Calculated properties

Crystal & Space group & Theory & Result \\
\hline
Li2 Mn1 Ni1 O8 Ti2 & C2/m, monoclinic & r²SCAN+U & magnetic moment per atom 0.00 Bohr magnetons per atom \\
K2 Mg1 O10 Si4 & P-1, triclinic & r²SCAN & 3p orbital population per K atom (occupied states) 6.0; occupied K 3p band centre relative to the VBM -11.26 eV; 3p orbital population per Si atom (occupied states) 0.9; occupied Si 3p band centre relative to the VBM -4.71 eV; 2p orbital population per O atom (occupied states) 5.2; occupied O 2p band centre relative to the VBM -2.74 eV \\